Computed values

- AlSn2Se5F in Cmmm: r2SCAN+rVV10 (remark: the magnetic order is undecided) largest atomic magnetic moment 0.10 Bohr magnetons, Js 0.01 T, abs((N_↑ − N_↓)/(N_↑ + N_↓)) at EF 3 %, E(lowest non-FM order) − E(FM) 1 meV per magnetic atom
- CuO2 in Pnnm: r2SCAN+U largest atomic magnetic moment 0.61 Bohr magnetons, Js 0.00 T, E(lowest non-FM order) − E(FM) -46 meV per magnetic atom
- Mn3Co4Ga5 in P2/m: r2SCAN largest atomic magnetic moment 3.37 Bohr magnetons, Js 1.14 T, abs((N_↑ − N_↓)/(N_↑ + N_↓)) at EF 14 %, E(lowest non-FM order) − E(FM) 8 meV per magnetic atom
- LiMn2FeO4 in I-42m: r2SCAN+U largest atomic magnetic moment 3.97 Bohr magnetons, Js 0.60 T, E(lowest non-FM order) − E(FM) -239 meV per magnetic atom
- Sr2YCoO5 in Pnma: r2SCAN+U largest atomic magnetic moment 2.73 Bohr magnetons, Js 0.00 T, E(lowest non-FM order) − E(FM) -89 meV per magnetic atom
- Hf2Zr2Mo3Mn5 in P-6m2: r2SCAN largest atomic magnetic moment 3.34 Bohr magnetons, E(lowest non-FM order) − E(FM) -180 meV per magnetic atom
- SnMo2O6 in P21/c: r2SCAN+U+rVV10 largest atomic magnetic moment 1.17 Bohr magnetons, Js 0.00 T, E(lowest non-FM order) − E(FM) -3 meV per magnetic atom
- AgCuFeCrO4 in Pmm2: r2SCAN+U largest atomic magnetic moment 3.98 Bohr magnetons, Js 0.00 T, E(lowest non-FM order) − E(FM) -22 meV per magnetic atom